Within DFT (PBEsol), a fluorine-for-phosphorus substitution in cubic boron phosphide (-1 charge state, spin 1/2, F relaxed off-center) (remark: from a small supercell, whose images affect the defect strongly) is found to have an on-site force constant of F (softest direction) of 2.9 eV/Å², an on-site force constant of F (intermediate direction) of 3.2 eV/Å² and an on-site force constant of F (stiffest direction) of 20.7 eV/Å².